r2SCAN run on amorphous In-Ga oxide (In:Ga = 1:2), Ga atom (bonded to 5 O; 3.44 Å from the defect) at interstitial H (charge -1; as H on metal; nearest metals Ga at 1.7 Å, Ga at 1.9 Å, In at 3.3 Å, Ga at 3.4 Å and Ga at 3.4 Å) (remark: not checked against measurements; a learned potential made the glass; usually not the lowest form at this charge; without the cell's charged background, about 0.2 eV higher per unit of positive charge; with the core hole its sign may differ) finished: initial-state Ga 1s core-level shift (CLS) from the mean Ga binding energy in the defect-free film = 0.10 eV, initial-state Ga 1s core-level binding energy shift relative to the same atom in the defect-free structure = -0.12 eV
PBEsol run on individual Nb atom on the (0001) surface of Ti (remark: the program warned about an electronic state; functionals disagree on its spin) finished: d_min(adatom–Ti) at the lowest-energy adsorption site = 2.27 Å, adatom z coordinate at its ground-state site, with the clean surface's topmost atom at z = 0 = 1.71 Å, absolute value of the Hirshfeld-projected spin moment on the adatom, most stable site = 0.68 μ_B
rev-vdW-DF2 run on chlorine interstitial in the subsurface region of Ru(10-10), 1.4 Cl nm⁻², minimum-energy site for 2.15 Å ≤ depth ≤ 4.3 Å (remark: metastable, as a structure with a displaced host atom lies over 1 eV lower) finished: maximum atomic displacement d_max in the host = 0.83 Å, energy penalty for host lattice deformation = 3.97 eV
harmonic transition-state theory on r2SCAN+rVV10//rev-vdW-DF2 run on Ta(N(CH₃)₂)4(NH₂)(ads) → Ta(N(CH₃)₂)3(NH₂)(ads) + N(CH₃)₂(ads) on the N-terminated ε-TaN(10-11) surface (remark: the same calculation in rev-vdW-DF2 missed its lab check on barriers) finished: log10 of the forward rate constant in s⁻¹ at 200 °C = 5.8, log10 of the forward rate constant in s⁻¹ at 300 °C = 7.0, log10 of the forward rate constant in s⁻¹ at 400 °C = 7.8, log10 of the reverse rate constant in s⁻¹ at 300 °C, per site at unit coverages = -13.5
DD-RSH-CAM run on AlGa₇As₈ (space group F-43m, #216), vanadium at the Al position, chemically ordered alloy finished: d_min(V–As), q = 0 = 2.48 Å, magnitude of the V displacement from its lattice site for defect charge 0 = 0.04 Å, d_min(V–As), q = -1 = 2.52 Å, magnitude of the V displacement from its lattice site for defect charge -1 = 0.13 Å
HSE06 run on tetragonal rutile SnO₂, Ga_Sn-Ta_Sn pair, charge +1, spin 1/2, about Cs symmetry, nucleus: Sn with 6 O at 2.05 to 2.09 Å, 4.86 Å from the atom with the most spin, mean of 2 alike finished: site spin magnetisation (Voronoi-cell integration) = 0.000 electrons
DD-r2SCAN run on GaN, B_Ga-Ca_Ga pair, total magnetic moment 1 μB for q = 0 and 0 μB for q = -1 finished: configuration coordinate displacement ΔQ for the 0/-1 transition = 2.20 amu^½ Å, largest shift in atomic position between the relaxed 0 and -1 charge states = 0.22 Å
rev-vdW-DF2 run on CH₃CH₂OH adsorbed on Mo(110) with a precoverage of 2.9 (CH₃)₃CN nm⁻², simulation cell of 1.75 nm² in the surface plane finished: minimum adsorbate–surface O–Mo distance = 2.33 Å, maximum C–H bond distance in the adsorbate = 1.11 Å, intra-adsorbate C–C bond length = 1.51 Å, C–O bond length in the adsorbate = 1.45 Å, O–H bond length in the adsorbate = 0.99 Å
PBE0-D3(BJ)//ωB97X-D3(BJ) run on the gas-phase ligand exchange Ru(acac)2(CO)2 + SiH(CH3)3 → RuH(acac)(CO)2 + Si(CH3)3(OC(CH3)(CHC(CH3)(O))), acac: acetylacetonate (remark: not checked against measurements) finished: enthalpy of reaction at 298 K = 2.8 kJ/mol
PBEsol run on Sn-doped tetragonal ZrO₂ (P42/nmc) with 6.25% of the cation sites substituted, film constrained in plane to the (001) net of the polar phase, biaxially strained by 0%, own lowest-energy orientation, alloy modeled by one Zr₃₀Sn₂O₆₄ SQS (remark: not checked against measurements) finished: pseudocubic short-axis length = 5.048 Å, intermediate-length cell edge in the pseudocubic setting = 5.071 Å, longest pseudocubic lattice parameter = 5.263 Å
rev-vdW-DF2 run on nitrogen atom adsorbed on the Ni/Si termination of NiSi(010), axes b < a < c, the most weakly bound atom of an adsorbed layer of 10.4 N atoms/nm² (6 per cell), with the others left on the surface, most stable site finished: max. host atom displacement (combined effect of all N in the cell) = 0.82 Å, total strain energy of the substrate in the simulation cell, arising from all its N atoms = 3.78 eV
r2SCAN run on Ti₂CN (space group I4₁/amd, #141), Ta diffusion via vacancies, alloy with ordered site occupancy, diffusing atom at a Ti lattice site, forming a pair with a missing Ti atom (remark: this method missed its lab check; diffusion in real samples may be far faster) finished: diffusion activation energy at the equilibrium vacancy concentration, bulk Ti reference = 10.32 eV
r2SCAN + T-matrix and Boltzmann transport run on BN (space group F-43m), La on B's site, charge +2, no free-carrier scattering, 1e20 defects/cm³ (remark: this method missed its lab check on dopants that give free carriers; the defect's scattering is probably a little low) finished: κ_ph at 300 K for a 20 nm phonon-boundary scattering length = 51.0 W/m-K, κ_ph at 300 K for a 100 nm phonon-boundary scattering length = 113 W/m-K, κ_ph at 300 K for a 1000 nm phonon-boundary scattering length = 176 W/m-K
PBE0-D3(BJ)/SMD//B3LYP-D4 run on GeF₃-NH₂ + H₂O₂ reaction (aq, Ge–N cleavage, O–O retained, cluster model of oxidized Ge nitride surface), 3 extra explicit H2O, [etchant] = 1 M, associative pathway (remark: this method missed its lab check) finished: Δ‡G at 25 °C (greatest increase from the reactants or any preceding local minimum) = 80.6 kJ/mol, log10 of the Eyring rate constant per bond (s⁻¹) at 25 °C and 1 M etchant = -1.3
ωB97M-V/SMD//B3LYP-D4 run on oxalic acid cleavage of the Zr-O bond in Zr(OH)₃-OZr(OH)₃, a cluster model of ZrO₂, in aqueous solution, extra explicit waters: 3, etchant: 1 M, path: new group binds to the metal first (remark: this method missed its lab check; the change with temperature is unreliable; the metal has fewer neighbors than in many solids, so may react far more easily than its film; the metal may hold too few waters; ωB97M-V's barriers on metals are below measured ones; forms with a further bridge, which can be much lower, were left out) finished: Gibbs free energy barrier at 80 °C (largest rise from the reactants or any preceding minimum, including off-path minima) = 51.6 kJ/mol, log10 of the Eyring rate constant per bond (s⁻¹) at 80 °C and 1 M etchant = 5.2
r2SCAN on r2SCAN+rVV10 geometries run on dried amorphous SiO2, with strained, exposed Si and 1.4 free OH per nm², surface Si atom (bonded to 4 O, and to Mo of the adsorbate; 1.4 Å below the adsorbate-free surface's top heavy atom) beside intact adsorbed Mo(C6H6)2, coverage 0.69 per nm² (remark: one small patch, and a learned potential made the glass; the surface is metastable, as it has a lower form) finished: ground-state q_Bader(Si) = 2.76 e, Bader charge on Si in the core-hole state, including the charge of the hole = 2.55 e